First-principles data

| compound | space group | case | theory | remark | result |
|---|---|---|---|---|---|
| Sr2Ca(BO3)2 | R-3m | Be on B's site, in the growth that favours it most | r2SCAN with HSE06 band edges | further charges may be stable; The perfect crystal gains by a distortion that a defect or a carrier set off in another calculation, so it is probably unstable at 0 K, and these numbers are for the undistorted form | formation energy at the VBM for charge state +1 1.90 eV; formation energy at the VBM for charge state 0 1.54 eV; formation energy at the VBM for charge state -1 2.84 eV |
| Al₂Fe₃Si₃ | P1̄ | point defect As_Si, site 2i at 0.46 0.59 0.65, in the growth that favours it most | r2SCAN with HSE06 band edges | further charges may be stable | formation energy at the VBM for charge state +1 1.14 eV |
| α-O₂Pt | P6₃mc | point defect V_O, site 2a at 0 0 0.11, in equilibrium with the phases into which the crystal would decompose | r2SCAN+rVV10 with HSE06 band edges | - | formation energy at the VBM for charge state 0 1.79 eV; formation energy at the VBM for charge state -1 4.08 eV; formation energy at the VBM for charge state -2 6.98 eV |
| Ba3ZnPtO6 | R-3c | Li on Zn's site, in the growth that favours it most | r2SCAN with HSE06 band edges | - | formation energy at the VBM for charge state 0 0.03 eV; formation energy at the VBM for charge state -1 1.02 eV |